{"formula": "monoclinic Ag₄Ni₂TeO₇", "sg": "C2, No. 5", "xc": "r2SCAN+U", "E_form [eV per atom]": -0.76}
{"formula": "orthorhombic Ti₄Ta₂O₁₃", "sg": "Ima2, No. 46", "xc": "r2SCANh", "calculated smallest direct band-gap energy Eg,dir [eV]": 3.36, "calculated fundamental gap including spin–orbit effects [eV]": 3.36, "calculated density [g/cc]": 6.84, "decomposition energy ΔEd (compound minus competing phases) [meV per atom]": 62}